DFT results

Within PBEsol, Ti2RuNi2Ag5 (P4/mmm) is found to have a bulk modulus B_0 of 144 GPa.
FeCoPtPd (Pmmm) was studied in MACE-MPA-0 (machine-learned potential), where its bulk modulus B_0 equals 197 GPa.
Na2ThAs2 (P-3m1) was studied in r2SCAN, where its bulk modulus B_0 equals 47 GPa.
HfZr7C4As (R3m) was studied in r2SCAN, where its bulk modulus B_0 equals 130 GPa.